First-principles data

With ωB97X-D3(BJ), we obtain for the gas-phase silylation Pt(MeCp)(CH3)3 + SiH4 → Pt(MeCp)(SiH3)(CH3)2 + CH4 a Pt–C interatomic distance for the bond that reacts in the first reactant of 2.05 angstrom, a MBO of the reacting Pt–C bond in reactant 1 of 0.95, a Hirshfeld atomic charge on platinum in reactant 1 of 0.49 e, a second reactant's reacting H–Si bond length of 1.48 angstrom and a Mayer bond order in reactant 2 of the H–Si bond involved in the reaction of 0.96.

With r²SCAN, we obtain for Tc at the Si position (Tc_Si) in 4H-carborundum (ground-state configuration in each charge state) (remark: not checked against measurements) a transition level ε(0/+) measured from the VBM of 1.37 eV, a linear pressure coefficient of ε(+1/0) − E_VBM of 5 meV/GPa and a d[EC − ε(+1/0)]/dP of -3 meV/GPa.

With LDA + Kubo-Greenwood on PBEsol geometries, we obtain for Si lattice sites left vacant at random in trivanadium silicide in Pm-3n, cubic (concentration 25% on the silicon sublattice, 6.2 per 100 sites overall, frozen ions, orientationally averaged) (remark: not checked against measurements; may be somewhat high, as the method gives the perfect crystal a resistivity too; many defects may have changed form on relaxing) an electrical resistivity in the T → 0 limit of 96.6 μΩ·cm and a residual resistivity per unit defect concentration of 15 μΩ cm per % of sites.

With r²SCAN, we obtain for a Ga dangling bond backed by two As atoms and one O atom near the Al2O3 interface with the cation-terminated (001) face of In0.5Ga0.5As (0.5 Å into the In0.5Ga0.5As from interface 2, the lower cation-terminated (001) face of In0.5Ga0.5As against Al2O3, total charge 0, reaction: among the atoms of Ga• + HF, a step that breaks In-As, In-F, Al-O and O-H and forms Ga-F, In-H and Al-F) (remark: one path at one site in one model; a more direct path may be much lower; the products have a lower arrangement; not checked against measurements) an activation energy for the reverse reaction, Ea,r of 0.28 eV.

With PBEsol ΔSCF on r²SCAN+rVV10 geometries, we obtain for a C atom (bonded to H, N and C; one of 2 alike) of intact adsorbed pyridine on Mo(110), with half a layer of O in threefold hollows (2×1) (coverage 0.89 per nm²) (remark: its lab check passed, but had no case like this) a C 1s binding energy (referenced to the Fermi level, calibrated to one measured line) of 285.11 eV.

With r²SCAN on r²SCAN+rVV10 geometries, we obtain for one Kr atom in amorphous Si4O5N2 network (bottleneck of one cell, ring = 8 Si + 4 N + 4 O, d(bottleneck center–nearest atom) = 1.77 Å in the unperturbed host, guest–host d_min = 2.53 Å for Kr···O) (remark: not checked against measurements; a learned potential made the glass) a percolation barrier for permeation through the glass, measured from the free gas of 4.12 eV and a bottleneck energy of the easiest diffusion path through the glass, relative to the most stable site of 3.65 eV.

With r²SCAN-D4//ωB97X-D3(BJ), we obtain for the gas-phase reaction WCl5 + Si(NH2)(OSiH3)3 → W(NH2)Cl4 + SiCl(OSiH3)3 (second reactant: a molecular model of an amino group on oxide; surface modeled: silicon oxynitride) (remark: not checked against measurements; strong spin-orbit coupling is left out) a ΔH of reaction at 298 K of -52.4 kJ/mol.

Calculations on MoCl5 adsorbed on a full inhibitor layer of bis(dimethylamino)dimethylsilane (bound by SiMe2(NMe2)2 + H* → SiC4H12N* + C2H7N; 1.4 per nm²) on Cu2O(100) model of the Cu native oxide, with 5.6 bridging OH sites per nm² (1.43 nm² supercell) with transition-state theory on r²SCAN+rVV10 (remark: not checked against measurements; with estimated vibrations) yield an Arrhenius activation energy for molecular desorption (400 °C) of 2.49 eV, a log10(ν_des / s⁻¹) for desorption of the intact molecule at 400 °C of 16.9, a log10 of the rate coefficient for molecular desorption in s⁻¹ at 250 °C of -7.1, a log10 of the rate coefficient for molecular desorption in s⁻¹ at 400 °C of -1.8 and a log10 of the rate coefficient for molecular desorption in s⁻¹ at 550 °C of 1.6.

Calculations on an O atom (bonded to 1 In and 3 Zn; 2.73 Å from the defect) at an O vacancy holding one H (charge -1; as H on metal; the missing O was bonded to 1 Ga and 3 Zn; nearest metals Zn at 1.4 Å, Zn at 1.4 Å, Zn at 1.6 Å, Zn at 3.4 Å and Zn at 3.4 Å) in amorphous phase of In-Ga-Zn-O with 1:3:6 cation stoichiometry with r²SCAN (remark: not checked against measurements; a learned potential made the glass; metals trap two of the electrons, and in HSE06 such forms are almost never as stable as charge +1; without the cell's charged background, about 0.2 eV higher per unit of positive charge; with the core hole its sign may differ) yield an initial-state chemical shift of the O 1s binding energy from its mean in the defect-free film of -0.16 eV and a defect-induced initial-state shift in the O 1s binding energy of the same atom of 0.10 eV.

With optB88-vdW//r²SCAN+rVV10, we obtain for the reaction SiH3Me → SiCH5* + H* (SiH3Me = methylsilane) on dried amorphous SiO2, with strained, exposed Si and 1.4 free OH per nm² (1.45 nm² cell) (remark: not checked against measurements; one patch of a glass that a learned potential made; the slab has a lower form) a ΔE, separated reactants → adsorbed products of -1.60 eV.

Calculations on gaseous GeCl3(NHtBu) with PBE0-D3(BJ) yield a molecular dipole of 3.14 D, an energy of the highest occupied molecular orbital of -7.64 eV, a calculated ΔE_HOMO-LUMO of 6.15 eV, a ZPE of 375.4 kJ/mol, a S⦵(298 K) of 472 J/(mol K) and a harmonic IR peak position of the most intense band of 437 cm^-1.

Calculations on a Ru interstitial defect (Ru_i) in bixbyite diindium trioxide with r²SCAN yield a Bader charge on Ru for defect charge state q = +5 of 1.94 e, a Bader charge on Ru for defect charge state q = +4 of 1.67 e, a Bader charge on Ru for defect charge state q = +3 of 1.33 e and a Bader charge on Ru for defect charge state q = +2 of 0.96 e.

Calculations on the H–O complex (H_i–O_As) in aluminium arsenide (ground-state configuration in each charge state) with r²SCAN (remark: not checked against measurements) yield a lowest eigenvalue of the elastic dipole tensor in charge state 0 (positive for lattice expansion) of -16.9 eV, an intermediate eigenvalue of the elastic dipole tensor in charge state 0 (positive for lattice expansion) of -13.7 eV and a largest eigenvalue of the defect force-dipole tensor at charge 0 (positive when the defect expands the lattice) of 0.2 eV.

Calculations on the reaction Zn* + 2 F* + 2 CH4(g) → Zn vacancy + Zn(CH3)2(g) + 2 HF(g) at a top Zn atom (originally bonded to 4 F and 1 O) on fluorinated wurtzite ZnO(10-10), with 11.9 F per nm² (1.34 nm² cell) with rev-vdW-DF2//r²SCAN+rVV10 (remark: r2SCAN+rVV10 missed its lab check on which materials etch; the surface is metastable, as it has a lower form) yield an overall reaction energy per atom removed of 3.90 eV.

Calculations on wurtzite Al0.75Sc0.25N with Ga on 16.7% of the cation sites ((0001) film at -3% biaxial strain, one quasi-random Al28Sc12Ga8N48 cell, uniform polarization reversal through the layered hexagonal structure) with PBEsol (remark: the same calculation in r2SCAN+rVV10 missed its lab check; real films switch at far lower fields) yield an intrinsic switching field from the maximum slope of the energy path, forward of 39.7 MV/cm and an intrinsic coercive field from the maximum slope of the switching path, backward of 40.1 MV/cm.

With HISS, we obtain for V_O near the Si4O5N2/Si(001) interface (0.3 Å into the amorphous Si4O5N2 from interface 1, total charge 0, reaction: Si-Si + NH3 → Si-NH2 + H-Si) (remark: one path at one site in one model; an end point may not be fully relaxed; the path dips below its start; not checked against measurements) an EIS relative to neutral site + NH3(g) of -0.05 eV.

With r²SCAN+rVV10, we obtain for the reaction Br(g) → Br(surface) on NiAl(110) surface carrying 1.1 adsorbed bromine atoms per nm², with no adsorbates beforehand (0.92 nm² surface cell) (remark: this method missed its lab check) an average ΔE of reaction over the coverage range from zero to the present coverage of -3.09 eV.

Calculations on the gas-phase reaction PbH4 → PbH2 + H2 with CCSD(T)//PBE0-D3(BJ) (remark: not checked against measurements) yield a single-step enthalpy barrier at 298 K of 160.4 kJ/mol.

Calculations on oxygen vacancy in amorphous indium–zinc oxide (In:Zn atomic ratio 1:3) (153-atom model no. 1) with HISS + transition-state theory with r²SCAN prefactors (remark: a learned potential made the glass; not checked against measurements) yield an activation energy of the defect diffusion coefficient, charge +2, 100–400 °C of 1.04 eV and an Arrhenius pre-exponential of the diffusivity as log10(D0 in cm²/s), q = +2, T = 100–400 °C of -0.8.

Calculations on the gas-phase dissociative ionization e⁻ + ZnCp → Zn⁺ + Cp + 2 e⁻ with ωB97M-V//ωB97X-D3(BJ) (remark: not checked against measurements) yield a thermodynamic threshold energy at 0 K of 10.08 eV.

With detailed balance with unit sticking on r²SCAN+rVV10//rev-vdW-DF2, we obtain for CH3CH(CH3)CH3 adsorbed on Al-terminated θ-CuAl2(001) (remark: the same calculation in rev-vdW-DF2 missed its lab check on binding energies) a log10 k_des(200 °C) in s⁻¹ of 12.0, a log10 k_des(300 °C) in s⁻¹ of 12.4 and a log10 k_des(400 °C) in s⁻¹ of 12.7.

Calculations on the reaction La(C2H5)3* → La vacancy + La(C2H5)3(g) at a top La atom (originally bonded to 9 F) on LaF3(0001) (1.33 nm² cell) with rev-vdW-DF2//r²SCAN+rVV10 (remark: not checked against measurements) yield an energy required for desorption of the etch product of 3.34 eV.

Calculations on tetragonal (P42/nmc) ZrO2 with Sc on 6.25% of the cation sites, compensating vacancies on 1.56% of the O sites and uncompensated vacancies on 1.56% of the O sites (stress-free, one quasi-random Zr30Sc2O62 cell) with r²SCAN+rVV10 (remark: not checked against measurements) yield a smallest pseudocubic lattice constant of 5.076 angstrom, an intermediate pseudocubic lattice parameter of 5.076 angstrom and a long-axis lattice parameter of the pseudocubic cell of 5.175 angstrom.

Calculations on BuPO3H2 adsorbed on hydroxylated anatase TiO2(001), with 4.7 terminal OH per nm² (coverage 0.78 per nm², intact) with r²SCAN+rVV10 (remark: not checked against measurements; the real surface's reconstruction is left out) yield an energy of adsorption, negative when adsorption is favorable of -1.78 eV.